Computed values

* α-cristobalite SiO2(101) with 4.9 single silanols per nm², adsorbed product of the step Hf-O-H* + SiH(NMe2)3 → Hf-O-SiH(NMe2)2* + HNMe2 (earlier: HfCl4 binds at O-H and loses Cl as HCl, then H2O replaces the grafted group's Cl with OH, releasing HCl (three times)), coverage 0.61 per nm²: r2SCAN on r2SCAN+rVV10 geometries (remark: the product may have lower forms) shift of the vacuum level by the adsorbate (relative to the adsorbate-free surface) -0.85 eV
* wurtzite GaN with 41.7% Sc on the cation sublattice, (0001) epitaxial film, biaxial strain of -2%, alloy modelled by one Ga28Sc20N48 SQS, spatially uniform P reversal passing through hexagonal BN-like layers: LDA (remark: the same calculation in r2SCAN+rVV10 missed its lab check; real films switch at far lower fields) intrinsic coercive field from the path's steepest slope (forward) 28.1 MV/cm, intrinsic coercive field from the path's steepest slope (backward) 27.9 MV/cm
* Mg4Rh7As6 [Im-3m, No. 229], crystal structure from r2SCAN: r2SCAN + Boltzmann transport with a constant mean free path (remark: not checked against measurements) transverse orbital magnetoresistance Δρ/ρ (averaged over three axes, with field times mean free path at 100 T nm) 2.9 %, transverse orbital magnetoresistance Δρ/ρ (averaged over three axes, with field times mean free path at 1000 T nm) 57 %, longitudinal orbital magnetoresistance Δρ/ρ (averaged over three axes, with field times mean free path at 100 T nm) 1.2 %, longitudinal orbital magnetoresistance Δρ/ρ (averaged over three axes, with field times mean free path at 1000 T nm) 20 %
* Si, Li–vacancy defect pair (Li(i)–V(Si)), charge +1, spin 1, about Cs symmetry, nucleus: Si with 4 Si at 2.36 to 2.38 Å, 6.86 Å from the atom with the most spin: HSE06 (remark: the isotropic part lacks core polarization) isotropic ²⁹Si hyperfine coupling a -10.1 MHz, axial ²⁹Si hyperfine coupling b (A∥ = a + 2b) -2.52 MHz